{"formula": "caesium uranyl chloride", "sg": "#12", "case": "(010) biaxial strain, ε = +4.5%", "xc": "hybrid DFT (HSE06)", "theoretical smallest direct gap [eV]": 4.268}